First-principles data

NaCl-type Zn0.67Mg0.33O with Zr on 4.17% of cation sites, compensated by 4.17% cation-site vacancies, stress-free, one quasi-random Zn28Mg16Zr2O48 cell
functional: r²SCAN+rVV10
effective coordination number around O: 5.6
average bond length lav of O: 2.112 Å